DFT results

## GeSnSSe [Amm2, #38], under 6 GPa pressure
WC results
DOS within ~0.2 eV of EF: 0.022 states/eV per atom

## intermetallic ZrAl [P4/mmm, #123]
LDA results
volume per atom: 18.4 Å^3/atom